Within DFT-PBE, cubic gold dioxide (AuO₂) in Fd3̄m (remark: doubtful) is found to have a volume of 17.1 A^3/atom.
tetragonal Ba1 Cu4 Eu2 Si16 in I4/mmm was studied in PBE+U, where its highest spin moment of any atom equals 6.710 Bohr magnetons.
Experimentally, ZnF2 (P42/mnm) has a band gap of 7.0 eV. Within DFT-PBEsol, rutile zinc difluoride in P4₂/mnm is found to have a calculated energy band gap of 3.31 eV.
Within DFT (LDA), Zn6SeTe5 in P3m1 is found to have a m_h* (harmonic average over directions) of 0.194 m_0.
monoclinic Ge2 Hf1 N4 in Pm was studied in MACE-MPA-0 (machine-learned potential), where its volume equals 13.9 A^3/atom.
Hf5S3Se7 in Cm was studied in optB86b-vdW, where its m_h* (harmonic average over directions) equals 0.319 m_0.
Within HSE06@PBE, a two-dimensional crystal of zinc dichloride (ZnCl₂) (biaxial strain ε_∥ = +1%) is found to have a calculated energy band gap of 5.85 eV.
rhombohedral Mg1 O2 Zn1 in R3̄m (-1.2% uniaxial deformation along [0001]) was studied in DFT-PBE, where its energy relative to the unstrained structure equals 1.236 meV/atom and its σ_uniaxial (tensile > 0) equals -3.139 GPa.